Simulation summary

[r2SCAN] CoYSi2 (space group Immm, orthorhombic): shear modulus = 78 GPa, Young's modulus = 195 GPa
[r2SCAN] GdAl22O34 (space group P-1): shear modulus = 74 GPa, Young's modulus = 193 GPa
[r2SCAN+U] AlCoBeO4 (space group Pnma, orthorhombic): shear modulus = 165 GPa, Young's modulus = 402 GPa
[r2SCAN+U] FeAgF5 (space group C2/c, monoclinic): shear modulus = 21 GPa, Young's modulus = 52 GPa
[r2SCAN] SrCdHf2O6 (space group Pmn21): shear modulus = 87 GPa, Young's modulus = 225 GPa
[r2SCAN] Zr3Sc3Si2P4S24Cl (space group P1, triclinic): shear modulus = 8 GPa, Young's modulus = 19 GPa
[r2SCAN] HfPdAuAl (space group P42/mmc), no spin: shear modulus = 16.9 GPa, Young's modulus = 49.1 GPa
[r2SCAN] Ir2Al2Ba3O12 (space group Pn-3m, cubic): shear modulus = 95 GPa, Young's modulus = 240 GPa
[r2SCAN+U] Ti8Fe2O19 (space group P-1, triclinic): shear modulus = 106 GPa, Young's modulus = 274 GPa
[r2SCAN] CdTeO2F2 (space group Cmcm, orthorhombic): shear modulus = 19 GPa, Young's modulus = 51 GPa
[r2SCAN+rVV10] Ba4As2Te (space group I-42d, tetragonal): shear modulus = 20 GPa, Young's modulus = 50 GPa
[PBEsol] full-Heusler AlFeTi2 (space group Fm-3m, cubic): shear modulus = 39.2 GPa, Young's modulus = 108 GPa
[r2SCAN+rVV10] Sc2O5Se (space group P2_1/c, monoclinic): shear modulus = 54 GPa, Young's modulus = 136 GPa
[r2SCAN] Nowotny–Juza CdLiP: shear modulus = 40 GPa, Young's modulus = 98 GPa
[r2SCAN] RhMn3Si (space group P2_13, cubic): shear modulus = 72 GPa, Young's modulus = 182 GPa
[r2SCAN] CoNi2S6 (space group Pnnm, orthorhombic): shear modulus = 63 GPa, Young's modulus = 155 GPa